DFT results

| Crystal | Space group | Case | Functional | Remark | Result |
|---|---|---|---|---|---|
| RuWO₄ | Cmmm, no. 65 | superlattice period 1 + 1 | DFT (r2SCAN) | - | theoretical bandgap energy 0.0 eV |
| Ni₂MnFe | Pmma, no. 51 | superlattice period 2 + 2 | r²SCAN-L | not the ground state | DOS within ~0.4 eV of E_F 0.977 states/eV per atom; near-E_F spin polarization 13.79 %; highest spin magnetic moment among all atomic sites 2.559 μB |
| ZrSnO₄ | Cmmm, no. 65 | superlattice period 1 + 1 | SCAN+rVV10 | - | directionally averaged hole effective mass (harmonic mean) 1.695 m_e |
| GdTi2Ir2 | I4/mmm | - | PBEsol+DMFT | - | maximum dynamically screened moment of a d shell in the paramagnetic state 0.134 μB; largest instantaneous d-shell magnetic moment 1.581 μB; quasiparticle mass renormalization 1.086 |
| BaCaPt₄Bi₂Sb₂ | Pm, no. 6 | superlattice period 1 + 1 | DFT (r2SCAN) | - | enthalpy of formation -0.8 eV per atom |
| HfZrSn₂S₈ | P2/m, no. 10 | superlattice period 1 + 1 | DFT (LDA) | - | volume 21 Å³ per atom |
| cubic Laves phase LaAl₂ | Fd3̄m, no. 227 | - | DFT (PBEsol) | - | volume 22 Å³ per atom |
| YRhIn₂ | Cmcm, no. 63 | - | PET-OMat-S (machine-learned potential) | - | G_VRH 28.37 GPa; modulus of elasticity (Hill average) 76.79 GPa; highest zone-center phonon frequency of the computed cell 173.9 cm⁻¹; ν_VRH 0.353; polycrystalline longitudinal sound velocity 3.969 km s⁻¹; polycrystalline transverse sound velocity 1.891 km s⁻¹ |